Compound & Space group & Method & ρ [g/cm³] & Average nearest-neighbor distance [Å] & Lattice parameter along the a axis [Å] & Cell parameter along the b axis [Å] & Length of lattice vector c [Å] & β angle of the conventional unit cell [deg] \\
\hline
monoclinic Al2BrClSe2 & Cm, no. 8 & HSE06+D3 & 3.050 & 2.254 & 14.71 & 3.792 & 6.413 & 95.21 \\